Calculated properties

At the rev-vdW-DF2 level, atomic O adsorbed on Ru(0001) precovered with 1.9 chd per nm² (1.59 nm² cell, chd: 1,3-cyclohexadiene) (remark: this method missed its lab check on clean surfaces; the clean surface's cell may differ in width) shows a change in adsorption energy from the clean surface (positive if weaker) of -0.11 eV.